Al2Ag2Co(11-20) slab in R3m, thickness t = 5.6 Å by HSE06 -> WF 4.0 eV
MoW3Nb3 in Cm, neutral molybdenum-on-niobium antisite (Mo_Nb) (site 2 of 3), supercell of 28 atoms by r²SCAN -> average nearest-neighbor outward relaxation at the defect site -0.015 angstrom, largest displacement of a host atom 0.033 angstrom
La5Pb3Se in P63/mcm by HSE12 -> DOS near EF (about ±0.4 eV) 0.483 states/eV per atom
TaBa2RbO5(100) slab in Immm, thickness t = 8.1 Å by HSE06 -> average nearest-neighbor distance 2.207 angstrom, geometric slab thickness excluding atomic radii 6.646 angstrom, shortest interatomic distance 1.854 angstrom
Al3CoLa3Si2(10-10) slab in P-62m, thickness t = 18.4 Å by PBEsol -> WF 2.8 eV
Bi2In2Au3(001) slab in C2/m, thickness t = 17.2 Å by SG4 -> calculated band gap 0.0 eV
rock-salt indium monoarsenide, tin-for-indium substitution (Sn_In), 1/16 substitution by PBEsol -> cell parameter a 5.657 angstrom, ⟨dNN⟩ (dopant site, 6-fold coordination) 2.834 angstrom, volume change per atom 0.067 %
B5As3Sb2 in C2 by PBEsol -> bulk modulus 124 GPa
FeMnGe(010) slab in Pmmn, thickness t = 7.5 Å by HSE06 -> calculated band gap 0.0 eV
TiZrTe4 in P2/m, iron-for-titanium substitution (Fe_Ti), 1/4 substitution by HSE06 (remark: doubtful: it includes the strain energy of another functional's geometry) -> substitutional energy 2.4 eV
CuFr2F5 in P4/mmm, oxygen-for-fluorine substitution (O_F) (5-fold site), O doping level: 20% by r2SCAN+D3(BJ) (remark: doubtful: the k-mesh, or the interpolation on it, may be too coarse) -> net spin magnetisation per cell 2.386 μ_B, largest atomic spin magnetic moment 0.957 μ_B
BiSnPt2 in Pmmn by PET-OMAD-S (machine-learned potential) -> atomic volume 21 A^3/atom
KC in I41/acd, P substituting for C, 1 in 16 by HSE06 -> cell parameter a 7.696 angstrom, cell parameter along the c axis 14.66 angstrom, mean separation between the doped site and its nearest neighbour (NN) 1.642 angstrom, volume change per atom 2.554 %
NbReS4 in P-1, Ta substituting for Nb, 1 in 6 by rev-vdW-DF2 (remark: doubtful: the cells may differ in a second way, such as a distortion that only some of them made, so their differences needn't come from the stated change) -> DOS near EF (about ±0.4 eV) 0.343 states/eV per atom
SbH4I in P4/nmm by PET-OMAD-S+D3(BJ) (machine-learned potential) -> polycrystalline shear modulus in the Voigt-Reuss-Hill approximation 9.66 GPa, modulus of elasticity (Hill average) 25.03 GPa, elastic tensor component C11 33.24 GPa, elastic tensor component C12 8.64 GPa, elastic tensor component C13 16.64 GPa, elastic tensor component C33 35.40 GPa
CaZn2GaSi in I-4m2, (100) surface, 4.0 Å film by r²SCAN (remark: doubtful) -> DOS near EF (about ±0.2 eV) 0.388 states/eV per atom
Mn4ScP2 in P4_2/mnm by SevenNet-l3i5 (machine-learned potential) -> bulk modulus 194 GPa
Ti2PBi in P6_3/mmc, tellurium-for-phosphorus substitution (Te_P), 1/8 substitution by r2SCAN+SOC (remark: doubtful: it includes the strain energy of another functional's geometry) -> substitutional energy 1.9 eV
La2MgSiO6 in I4/m by WC -> atomic volume 11 A^3/atom
Rh3CoGa4 in P4/mmm by PBEsol -> lowest Γ-point phonon frequency excluding acoustic modes (imaginary reported as negative) 67.64 cm^-1
HgCdLi2Cs2Se4 in C222 by PBEsol -> harmonic average of the effective mass of holes over crystal directions 0.409 m₀, polycrystalline shear modulus in the Voigt-Reuss-Hill approximation 14.95 GPa, modulus of elasticity (Hill average) 37.33 GPa, maximum phonon frequency at Γ (simulation cell) 323.8 cm^-1, formation energy referenced to the I-4m2 phases of CsLiHgSe2 and CsLiCdSe2 0.609 meV per atom, Poisson's ratio (Hill) 0.249
PtPdNi2 in R3m, (11-20) surface, 6.7 Å film by HSE06 -> WF 4.5 eV
Sc2Y3Sb3 in P6_3/mcm, lanthanum-for-yttrium substitution (La_Y), La doping level: 16.7% by PBEsol+SOC -> DOS near EF (about ±0.4 eV) 0.897 states/eV per atom
Hg3BeTe3S in R3m by HSE06 -> calculated band gap 1.0 eV